Relaxed structures from a DFT study of SiCl4 adsorbed on Ni/Si-terminated NiSi(111) precovered with 1.3 iPr-amd per nm²

They can include metastable forms and reference structures, such as a clean host or a free molecule. Learned potentials proposed many of the starting structures, and made any amorphous part.

A slab (C16Cl4H34N4Ni56Si65), relaxed in rev-vdW-DF2 with the first 68 atoms held:
179
Lattice="12.7812 0 0 -2.3901 12.0786 0 0 0 27.5" pbc="T T F"
Si 12.391 1.375 6
Si 5.402 4.395 6
Si 11.195 7.415 6
Si 4.207 10.434 6
Ni 7.761 0.351 6.214
Ni 0.773 3.371 6.214
Ni 6.566 6.391 6.214
Ni -0.422 9.41 6.214
Si 2.795 2.331 6.349
Si 8.588 5.351 6.349
Si 1.6 8.37 6.349
Si 7.393 11.39 6.349
Si 8.068 2.721 6.425
Si 1.08 5.741 6.425
Si 6.873 8.76 6.425
Si -0.115 11.78 6.425
Ni 10.09 1.681 6.56
Ni 3.102 4.701 6.56
Ni 8.895 7.721 6.56
Ni 1.907 10.74 6.56
Si 5.46 0.657 6.774
Si 11.253 3.677 6.774
Si 4.265 6.697 6.774
Si 10.058 9.716 6.774
Ni 4.741 2.824 7.511
Ni 10.534 5.844 7.511
Ni 3.546 8.863 7.511
Ni 9.339 11.883 7.511
Ni 1.213 1.257 7.78
Ni 7.007 4.277 7.78
Ni 0.018 7.296 7.78
Ni 5.811 10.316 7.78
Si 7.483 0.404 8.517
Si 0.494 3.424 8.517
Si 6.288 6.443 8.517
Si -0.701 9.463 8.517
Ni 8.646 2.4 8.731
Ni 1.658 5.42 8.731
Ni 7.451 8.439 8.731
Ni 0.463 11.459 8.731
Si 10.668 1.36 8.866
Si 3.16 1.75 8.942
Si 3.68 4.379 8.866
Si 8.953 4.77 8.942
Si 9.473 7.399 8.866
Si 1.965 7.789 8.942
Si 2.485 10.419 8.866
Si 7.758 10.809 8.942
Ni 5.182 0.71 9.077
Ni 10.975 3.73 9.077
Ni 3.987 6.749 9.077
Ni 9.78 9.769 9.077
Si 6.345 2.706 9.291
Si -0.643 5.725 9.291
Si 5.15 8.745 9.291
Si -1.838 11.765 9.291
Ni -0.167 1.853 10.028
Ni 5.627 4.873 10.028
Ni -1.362 7.892 10.028
Ni 4.432 10.912 10.028
Ni 9.087 0.286 10.296
Ni 2.099 3.305 10.296
Ni 7.892 6.325 10.296
Ni 0.903 9.345 10.296
Si 8.368 2.453 11.033
Si 1.38 5.472 11.033
Si 7.173 8.492 11.033
Si 0.185 11.512 11.033
Ni 3.727 1.42 11.207
Ni 2.519 7.48 11.248
Ni 8.333 10.478 11.215
Ni 9.495 4.463 11.262
Si 5.753 0.369 11.395
Si 11.519 3.379 11.411
Si 4.558 6.422 11.405
Si 9.824 6.836 11.448
Si 10.372 9.446 11.406
Si 11.007 0.776 11.504
Ni 6.028 2.734 11.53
Si 4.019 3.807 11.462
Ni -0.958 5.747 11.541
Si 2.842 9.846 11.463
Ni 4.864 8.786 11.588
Ni -2.131 11.811 11.576
Si 1.438 1.728 11.789
Si 6.044 10.788 11.794
Si 7.202 4.741 11.874
Si 0.219 7.758 11.888
Ni 7.701 0.898 12.518
Ni 0.699 3.909 12.523
Ni 6.488 6.954 12.617
Ni -0.48 9.977 12.607
Ni 2.934 5.364 12.836
Ni 8.759 8.402 12.835
Ni 1.77 11.437 12.827
Ni 9.925 2.358 12.871
Si 3.419 1.411 13.577
Si 9.233 4.445 13.648
Si 2.279 7.483 13.612
Si 8.018 10.48 13.584
Ni 11.492 0.5 13.734
Ni 4.517 3.5 13.674
Ni 10.329 6.526 13.676
Ni 3.336 9.569 13.699
Si 6.489 2.401 13.829
Si -0.512 5.41 13.848
Si -1.764 11.441 13.943
Ni 1.051 1.639 13.981
Si 11.898 2.867 14.007
Si 4.869 5.88 13.96
Si 5.257 8.438 13.967
Si 10.727 8.878 13.959
Ni 5.662 10.712 13.991
Si 3.729 11.941 13.982
Ni 6.901 4.739 14.169
Ni -0.018 7.743 14.21
Si 9.268 0.558 14.287
Si 2.294 3.545 14.26
Si 8.124 6.695 14.28
Si 1.131 9.764 14.265
H 0.669 12.037 15.633
H 8.147 8.956 15.656
H 2.172 5.908 16.043
N 7.847 6.984 16.05
N 0.881 10.056 16.029
H 5.55 3.325 16.061
N 6.799 4.928 16.168
N 0.306 7.835 16.241
H -0.287 5.881 16.314
C 8.082 8.357 16.581
C 0.812 11.446 16.553
H 7.716 2.4 16.688
H 10.24 8.102 16.708
H 2.993 11.596 16.712
C 7.303 5.97 16.792
C 0.712 8.949 16.811
C 6.092 3.831 16.879
H 5.942 8.616 16.936
H -1.33 11.296 16.908
C 1.711 5.938 17.043
C 0.307 6.542 16.97
H 4.488 1.013 17.065
Cl 10.405 3.737 17.081
C 2.091 11.998 17.199
C 9.422 8.552 17.291
H 6.929 10.04 17.283
H 1.658 4.906 17.423
H 4.45 5.15 17.432
C 6.901 8.943 17.365
H 9.628 9.631 17.38
C -0.433 11.703 17.4
H 1.812 0.711 17.497
C 7.035 2.781 17.466
H 2.377 6.512 17.707
H 6.449 1.931 17.847
C 4.982 4.278 17.841
Cl 10.732 0.511 17.865
H 4.25 3.46 17.931
H 7.643 3.165 18.297
C 7.348 6.072 18.297
C -0.403 6.508 18.334
H -1.297 7.145 18.341
H 9.438 8.131 18.308
C 1.071 9.06 18.275
H 2.157 11.804 18.28
H 6.926 8.686 18.433
H -0.358 11.281 18.413
Si 11.023 2.418 18.5
H -0.73 5.477 18.521
H 1.637 9.972 18.466
H 8.192 6.689 18.617
H 1.694 8.212 18.576
H 7.468 5.081 18.742
H 6.426 6.516 18.697
Cl 0.221 2.709 18.901
H 5.333 4.518 18.853
H 0.176 9.062 18.911
H 0.244 6.794 19.172
Cl 9.962 2.74 20.22

A slab (C16Cl4H34N4Ni56Si65), relaxed in rev-vdW-DF2 with the first 68 atoms held:
179
Lattice="12.7812 0 0 -2.3901 12.0786 0 0 0 27.5" pbc="T T F"
Si 12.391 1.375 6
Si 5.402 4.395 6
Si 11.195 7.415 6
Si 4.207 10.434 6
Ni 7.761 0.351 6.214
Ni 0.773 3.371 6.214
Ni 6.566 6.391 6.214
Ni -0.422 9.41 6.214
Si 2.795 2.331 6.349
Si 8.588 5.351 6.349
Si 1.6 8.37 6.349
Si 7.393 11.39 6.349
Si 8.068 2.721 6.425
Si 1.08 5.741 6.425
Si 6.873 8.76 6.425
Si -0.115 11.78 6.425
Ni 10.09 1.681 6.56
Ni 3.102 4.701 6.56
Ni 8.895 7.721 6.56
Ni 1.907 10.74 6.56
Si 5.46 0.657 6.774
Si 11.253 3.677 6.774
Si 4.265 6.697 6.774
Si 10.058 9.716 6.774
Ni 4.741 2.824 7.511
Ni 10.534 5.844 7.511
Ni 3.546 8.863 7.511
Ni 9.339 11.883 7.511
Ni 1.213 1.257 7.78
Ni 7.007 4.277 7.78
Ni 0.018 7.296 7.78
Ni 5.811 10.316 7.78
Si 7.483 0.404 8.517
Si 0.494 3.424 8.517
Si 6.288 6.443 8.517
Si -0.701 9.463 8.517
Ni 8.646 2.4 8.731
Ni 1.658 5.42 8.731
Ni 7.451 8.439 8.731
Ni 0.463 11.459 8.731
Si 10.668 1.36 8.866
Si 3.16 1.75 8.942
Si 3.68 4.379 8.866
Si 8.953 4.77 8.942
Si 9.473 7.399 8.866
Si 1.965 7.789 8.942
Si 2.485 10.419 8.866
Si 7.758 10.809 8.942
Ni 5.182 0.71 9.077
Ni 10.975 3.73 9.077
Ni 3.987 6.749 9.077
Ni 9.78 9.769 9.077
Si 6.345 2.706 9.291
Si -0.643 5.725 9.291
Si 5.15 8.745 9.291
Si -1.838 11.765 9.291
Ni -0.167 1.853 10.028
Ni 5.627 4.873 10.028
Ni -1.362 7.892 10.028
Ni 4.432 10.912 10.028
Ni 9.087 0.286 10.296
Ni 2.099 3.305 10.296
Ni 7.892 6.325 10.296
Ni 0.903 9.345 10.296
Si 8.368 2.453 11.033
Si 1.38 5.472 11.033
Si 7.173 8.492 11.033
Si 0.185 11.512 11.033
Ni 3.736 1.42 11.214
Ni 9.517 4.439 11.216
Ni 8.322 10.496 11.237
Ni 2.507 7.481 11.262
Si 5.778 0.391 11.401
Si 11.541 3.384 11.404
Si 4.528 6.394 11.417
Si 10.355 9.439 11.412
Si 2.833 9.859 11.438
Si 11.023 0.787 11.471
Si 4.02 3.795 11.499
Ni -0.963 5.752 11.529
Si 9.81 6.825 11.473
Ni 4.828 8.763 11.529
Ni 6.054 2.752 11.575
Ni -2.126 11.806 11.591
Si 1.444 1.73 11.794
Si 7.232 4.746 11.794
Si 0.21 7.762 11.878
Si 6.02 10.771 11.856
Ni 0.708 3.92 12.523
Ni 6.493 6.921 12.518
Ni 7.708 0.916 12.605
Ni -0.498 9.976 12.622
Ni 9.949 2.376 12.845
Ni 1.777 11.428 12.829
Ni 2.939 5.376 12.873
Ni 8.728 8.386 12.85
Si 3.422 1.415 13.584
Si 9.209 4.436 13.597
Si 2.246 7.466 13.646
Si 8.088 10.503 13.598
Ni 11.518 0.515 13.71
Ni 4.514 3.51 13.725
Ni 10.31 6.529 13.69
Ni 3.339 9.545 13.658
Si -0.503 5.434 13.823
Si 5.245 8.395 13.818
Si 6.446 2.388 13.941
Ni 1.064 1.651 13.992
Si 11.912 2.886 13.997
Ni 6.85 4.666 13.991
Si 4.906 5.88 14.031
Si 10.67 8.9 13.984
Si -1.733 11.457 13.974
Si 3.745 11.897 13.95
Ni 5.768 10.74 14.144
Ni -0.067 7.778 14.181
Si 9.309 0.668 14.27
Si 2.286 3.568 14.269
Si 8.082 6.585 14.28
Si 1.145 9.741 14.278
H 9.342 2.865 15.741
H 1.215 12.013 15.668
H 6.364 8.689 15.858
N 9.05 0.878 16.058
H -1.097 6.206 16.13
N 0.925 10.037 16.053
N 6.184 10.704 16.125
N -0.04 7.943 16.189
H 1.25 5.602 16.505
C 9.227 2.236 16.642
C 1.17 11.407 16.59
C 6.31 9.358 16.74
H 3.342 11.191 16.674
H 7.072 2.528 16.782
C 0.453 8.995 16.806
H 4.173 9 16.849
C 6.483 11.809 16.777
H 11.371 1.958 16.941
C -0.547 6.752 16.914
H 8.474 9.517 16.917
H -0.963 11.692 16.95
Cl 4.264 3.872 17.338
C 2.526 11.617 17.276
H 5.096 0.622 17.369
H 2.446 1.002 17.363
C 10.516 2.429 17.45
C 7.98 2.774 17.352
H 8.043 3.873 17.405
C 0.583 5.82 17.356
C 0.001 11.982 17.397
H 10.726 3.508 17.526
H 7.78 7.993 17.513
C 5.059 8.909 17.497
C 7.628 9.083 17.476
H 0.164 4.863 17.707
H 10.486 7.813 17.663
H 5.166 7.849 17.777
C 11.173 7.017 17.99
H 10.576 6.1 18.119
H 1.195 6.238 18.17
C 0.553 9.086 18.309
H 2.58 11.188 18.289
C 6.665 11.846 18.273
H 7.861 2.4 18.38
H 4.877 9.489 18.416
H 10.448 2.033 18.473
H 7.656 9.457 18.508
H 0.016 11.678 18.453
H 7.734 11.82 18.53
H 1.339 9.783 18.607
H 8.635 0.687 18.689
H 0.788 8.108 18.737
H -0.395 9.428 18.747
H 6.169 10.999 18.752
H -1.201 7.282 18.974
Si 3.851 3.893 19.324
Cl 2.001 3.107 19.676
Cl 3.898 5.814 20.02
Cl 5.237 2.781 20.335

A slab (C16Cl4H34N4Ni56Si65), relaxed in rev-vdW-DF2 with the first 68 atoms held:
179
Lattice="12.7812 0 0 -2.3901 12.0786 0 0 0 27.5" pbc="T T F"
Si 12.391 1.375 6
Si 5.402 4.395 6
Si 11.195 7.415 6
Si 4.207 10.434 6
Ni 7.761 0.351 6.214
Ni 0.773 3.371 6.214
Ni 6.566 6.391 6.214
Ni -0.422 9.41 6.214
Si 2.795 2.331 6.349
Si 8.588 5.351 6.349
Si 1.6 8.37 6.349
Si 7.393 11.39 6.349
Si 8.068 2.721 6.425
Si 1.08 5.741 6.425
Si 6.873 8.76 6.425
Si -0.115 11.78 6.425
Ni 10.09 1.681 6.56
Ni 3.102 4.701 6.56
Ni 8.895 7.721 6.56
Ni 1.907 10.74 6.56
Si 5.46 0.657 6.774
Si 11.253 3.677 6.774
Si 4.265 6.697 6.774
Si 10.058 9.716 6.774
Ni 4.741 2.824 7.511
Ni 10.534 5.844 7.511
Ni 3.546 8.863 7.511
Ni 9.339 11.883 7.511
Ni 1.213 1.257 7.78
Ni 7.007 4.277 7.78
Ni 0.018 7.296 7.78
Ni 5.811 10.316 7.78
Si 7.483 0.404 8.517
Si 0.494 3.424 8.517
Si 6.288 6.443 8.517
Si -0.701 9.463 8.517
Ni 8.646 2.4 8.731
Ni 1.658 5.42 8.731
Ni 7.451 8.439 8.731
Ni 0.463 11.459 8.731
Si 10.668 1.36 8.866
Si 3.16 1.75 8.942
Si 3.68 4.379 8.866
Si 8.953 4.77 8.942
Si 9.473 7.399 8.866
Si 1.965 7.789 8.942
Si 2.485 10.419 8.866
Si 7.758 10.809 8.942
Ni 5.182 0.71 9.077
Ni 10.975 3.73 9.077
Ni 3.987 6.749 9.077
Ni 9.78 9.769 9.077
Si 6.345 2.706 9.291
Si -0.643 5.725 9.291
Si 5.15 8.745 9.291
Si -1.838 11.765 9.291
Ni -0.167 1.853 10.028
Ni 5.627 4.873 10.028
Ni -1.362 7.892 10.028
Ni 4.432 10.912 10.028
Ni 9.087 0.286 10.296
Ni 2.099 3.305 10.296
Ni 7.892 6.325 10.296
Ni 0.903 9.345 10.296
Si 8.368 2.453 11.033
Si 1.38 5.472 11.033
Si 7.173 8.492 11.033
Si 0.185 11.512 11.033
Ni 3.726 1.42 11.207
Ni 2.52 7.48 11.248
Ni 8.334 10.478 11.214
Ni 9.495 4.463 11.263
Si 5.753 0.369 11.396
Si 11.518 3.379 11.411
Si 4.558 6.422 11.404
Si 9.824 6.836 11.448
Si 10.373 9.447 11.405
Si 11.006 0.776 11.504
Ni 6.027 2.734 11.53
Si 4.019 3.807 11.462
Ni -0.959 5.747 11.541
Si 2.842 9.846 11.464
Ni 4.863 8.786 11.588
Ni -2.131 11.811 11.576
Si 1.438 1.728 11.789
Si 6.044 10.788 11.793
Si 7.202 4.741 11.873
Si 0.22 7.757 11.887
Ni 7.701 0.898 12.518
Ni 0.699 3.909 12.523
Ni 6.488 6.954 12.617
Ni -0.48 9.977 12.608
Ni 2.933 5.364 12.836
Ni 8.759 8.403 12.835
Ni 1.769 11.437 12.828
Ni 9.925 2.358 12.872
Si 3.419 1.411 13.577
Si 9.232 4.445 13.65
Si 2.28 7.482 13.611
Si 8.019 10.481 13.584
Ni 11.492 0.5 13.734
Ni 4.517 3.501 13.675
Ni 10.329 6.526 13.675
Ni 3.336 9.57 13.7
Si 6.488 2.402 13.829
Si -0.514 5.408 13.847
Si -1.762 11.442 13.943
Ni 1.052 1.64 13.982
Si 11.898 2.866 14.005
Si 4.868 5.881 13.96
Si 5.257 8.439 13.967
Si 10.727 8.878 13.959
Ni 5.662 10.712 13.991
Si 3.729 11.941 13.981
Ni 6.9 4.741 14.168
Ni -0.019 7.742 14.207
Si 9.268 0.558 14.288
Si 2.294 3.547 14.262
Si 8.123 6.698 14.279
Si 1.131 9.76 14.266
H 0.698 12.035 15.63
H 8.13 8.963 15.654
N 7.845 6.988 16.048
N 0.876 10.052 16.031
H 5.543 3.334 16.064
H 2.196 5.931 16.065
N 6.798 4.931 16.167
N 0.301 7.83 16.237
H -0.266 5.867 16.296
C 8.072 8.363 16.579
C 0.825 11.443 16.552
H 7.717 2.402 16.658
H 10.231 8.111 16.702
H 3.007 11.565 16.716
C 7.305 5.972 16.79
C 0.695 8.945 16.812
C 6.096 3.832 16.879
H 5.932 8.614 16.934
H -1.321 11.328 16.893
C 0.307 6.534 16.963
H 4.52 0.989 17.079
Cl 10.446 3.656 17.107
C 1.717 5.948 17.056
C 2.109 11.974 17.204
C 9.415 8.566 17.284
H 6.917 10.037 17.296
C 7.046 2.778 17.446
H 1.67 4.913 17.429
C 6.89 8.94 17.367
H 9.621 9.646 17.361
C -0.422 11.724 17.39
H 1.838 0.735 17.479
H 4.466 5.152 17.466
H 2.364 6.526 17.736
Cl 10.918 0.425 17.773
H 6.465 1.925 17.829
H 4.266 3.457 17.948
C 5 4.274 17.859
H 7.665 3.157 18.271
C 7.364 6.069 18.296
C -0.426 6.484 18.313
H -1.336 7.097 18.302
H 9.433 8.156 18.305
C 1.02 9.059 18.283
H 2.173 11.77 18.285
H 6.915 8.673 18.433
H -0.362 11.306 18.406
Si 11.078 2.315 18.498
H -0.729 5.445 18.496
H 1.572 9.975 18.49
H 8.207 6.69 18.609
H 1.643 8.215 18.599
H 7.496 5.076 18.735
H 6.444 6.504 18.708
H 5.364 4.5 18.869
H 0.109 9.051 18.896
Cl 0.24 2.698 18.995
H 0.197 6.789 19.163
Cl 9.933 2.5 20.183

A slab (C16Cl4H34N4Ni56Si65), relaxed in rev-vdW-DF2 with the first 68 atoms held:
179
Lattice="12.7812 0 0 -2.3901 12.0786 0 0 0 27.5" pbc="T T F"
Si 12.391 1.375 6
Si 5.402 4.395 6
Si 11.195 7.415 6
Si 4.207 10.434 6
Ni 7.761 0.351 6.214
Ni 0.773 3.371 6.214
Ni 6.566 6.391 6.214
Ni -0.422 9.41 6.214
Si 2.795 2.331 6.349
Si 8.588 5.351 6.349
Si 1.6 8.37 6.349
Si 7.393 11.39 6.349
Si 8.068 2.721 6.425
Si 1.08 5.741 6.425
Si 6.873 8.76 6.425
Si -0.115 11.78 6.425
Ni 10.09 1.681 6.56
Ni 3.102 4.701 6.56
Ni 8.895 7.721 6.56
Ni 1.907 10.74 6.56
Si 5.46 0.657 6.774
Si 11.253 3.677 6.774
Si 4.265 6.697 6.774
Si 10.058 9.716 6.774
Ni 4.741 2.824 7.511
Ni 10.534 5.844 7.511
Ni 3.546 8.863 7.511
Ni 9.339 11.883 7.511
Ni 1.213 1.257 7.78
Ni 7.007 4.277 7.78
Ni 0.018 7.296 7.78
Ni 5.811 10.316 7.78
Si 7.483 0.404 8.517
Si 0.494 3.424 8.517
Si 6.288 6.443 8.517
Si -0.701 9.463 8.517
Ni 8.646 2.4 8.731
Ni 1.658 5.42 8.731
Ni 7.451 8.439 8.731
Ni 0.463 11.459 8.731
Si 10.668 1.36 8.866
Si 3.16 1.75 8.942
Si 3.68 4.379 8.866
Si 8.953 4.77 8.942
Si 9.473 7.399 8.866
Si 1.965 7.789 8.942
Si 2.485 10.419 8.866
Si 7.758 10.809 8.942
Ni 5.182 0.71 9.077
Ni 10.975 3.73 9.077
Ni 3.987 6.749 9.077
Ni 9.78 9.769 9.077
Si 6.345 2.706 9.291
Si -0.643 5.725 9.291
Si 5.15 8.745 9.291
Si -1.838 11.765 9.291
Ni -0.167 1.853 10.028
Ni 5.627 4.873 10.028
Ni -1.362 7.892 10.028
Ni 4.432 10.912 10.028
Ni 9.087 0.286 10.296
Ni 2.099 3.305 10.296
Ni 7.892 6.325 10.296
Ni 0.903 9.345 10.296
Si 8.368 2.453 11.033
Si 1.38 5.472 11.033
Si 7.173 8.492 11.033
Si 0.185 11.512 11.033
Ni 3.736 1.42 11.213
Ni 9.517 4.439 11.216
Ni 8.321 10.496 11.238
Ni 2.507 7.481 11.262
Si 5.778 0.391 11.4
Si 11.54 3.384 11.403
Si 4.528 6.394 11.417
Si 10.355 9.439 11.412
Si 2.832 9.859 11.438
Si 11.023 0.787 11.47
Si 4.021 3.795 11.499
Ni -0.964 5.751 11.529
Si 9.81 6.825 11.473
Ni 4.828 8.763 11.529
Ni 6.054 2.751 11.576
Ni -2.126 11.806 11.591
Si 1.445 1.729 11.793
Si 7.232 4.746 11.795
Si 0.21 7.761 11.878
Si 6.019 10.772 11.857
Ni 0.708 3.919 12.521
Ni 6.493 6.922 12.519
Ni 7.708 0.916 12.606
Ni -0.498 9.976 12.621
Ni 9.949 2.376 12.845
Ni 1.776 11.428 12.828
Ni 2.939 5.377 12.873
Ni 8.728 8.386 12.851
Si 3.423 1.416 13.582
Si 9.208 4.436 13.598
Si 2.246 7.466 13.646
Si 8.087 10.502 13.6
Ni 11.517 0.514 13.709
Ni 4.513 3.511 13.725
Ni 10.31 6.528 13.69
Ni 3.338 9.545 13.659
Si -0.504 5.432 13.823
Si 5.246 8.396 13.817
Si 6.447 2.389 13.943
Ni 1.064 1.65 13.991
Si 11.913 2.885 13.996
Ni 6.849 4.667 13.991
Si 4.905 5.881 14.031
Si 10.671 8.899 13.984
Si -1.734 11.456 13.972
Si 3.743 11.898 13.95
Ni 5.765 10.742 14.145
Ni -0.066 7.777 14.181
Si 9.31 0.668 14.271
Si 2.285 3.568 14.268
Si 8.082 6.586 14.281
Si 1.144 9.742 14.278
H 9.393 2.858 15.741
H 1.186 12.018 15.662
H 6.334 8.693 15.871
N 9.05 0.881 16.059
H -1.057 6.182 16.129
N 0.915 10.04 16.052
N 6.165 10.71 16.127
N -0.033 7.939 16.19
H 1.296 5.625 16.528
C 9.259 2.235 16.642
C 1.145 11.415 16.585
C 6.269 9.366 16.75
H 3.318 11.221 16.674
H 7.11 2.566 16.792
C 0.448 8.998 16.805
H 4.127 9.024 16.82
C 6.463 11.816 16.779
H 11.396 1.905 16.942
C -0.524 6.743 16.915
H -0.992 11.671 16.947
H 8.429 9.512 16.969
H 2.396 1.001 17.341
Cl 4.262 3.78 17.326
C 2.496 11.639 17.274
H 5.056 0.646 17.367
C 8.027 2.808 17.35
H 8.108 3.907 17.379
C 0.617 5.832 17.372
C -0.032 11.981 17.388
C 10.552 2.393 17.452
H 10.787 3.467 17.533
C 5 8.928 17.485
C 7.57 9.085 17.512
H 10.475 7.769 17.633
H 7.715 7.993 17.555
H 0.211 4.869 17.719
H 5.094 7.868 17.768
C 11.178 6.995 17.978
H 10.603 6.065 18.113
H 1.214 6.261 18.192
C 0.536 9.096 18.309
H 2.553 11.211 18.287
C 6.615 11.858 18.278
H 7.91 2.46 18.387
H 4.806 9.511 18.399
H -0.01 11.69 18.448
H 10.472 1.996 18.474
H 7.58 9.461 18.544
H 1.315 9.799 18.61
H 7.677 11.818 18.56
H 8.588 0.707 18.68
H 0.771 8.121 18.744
H -0.418 9.436 18.737
H 6.096 11.021 18.75
H -1.213 7.284 18.962
Si 3.878 3.795 19.318
Cl 2.006 3.073 19.688
Cl 4.006 5.706 20.032
Cl 5.236 2.62 20.297
